C7H4Br2S (P21/m) by HSE06+D3(BJ) (remark: doubtful) -> hole mass (harmonic mean over directions) 0.832 m_e
Bi<sub>2</sub>Si<sub>3</sub>O<sub>9</sub> (#176), +0.75% equibiaxial strain in (10-10) by DFT-r2SCAN -> hole mass (harmonic mean over directions) 2.107 m_e, energy relative to the unstrained cell 0.380 meV/atom, mean in-plane stress, positive in tension 0.946 GPa
TlVF<sub>8</sub> (#38) by BEEF-vdW (remark: doubtful) -> hole mass (harmonic mean over directions) 0.948 m_e
C<sub>2</sub>H<sub>6</sub>Hg<sub>2</sub>O<sub>6</sub>S<sub>2</sub> (#15) by r2SCAN+D3(BJ) (remark: doubtful) -> hole mass (harmonic mean over directions) 1.214 m_e
Ag<sub>2</sub>ZnSiO<sub>4</sub> (#7), -1.6% equibiaxial strain in (001) by DFT-r2SCAN (remark: doubtful) -> hole mass (harmonic mean over directions) 2.905 m_e
Cs<sub>2</sub>BaCdAs<sub>2</sub> (#5) by DFT-PBEsol (remark: doubtful) -> hole mass (harmonic mean over directions) 2.887 m_e
Na<sub>3</sub>Ba<sub>3</sub>As<sub>2</sub>Bi (#189), 3 GPa by GLLB-SC -> hole mass (harmonic mean over directions) 0.347 m_e
HgGaN<sub>3</sub>O<sub>6</sub> (#146) by DFT-r2SCAN (remark: doubtful) -> hole mass (harmonic mean over directions) 2.219 m_e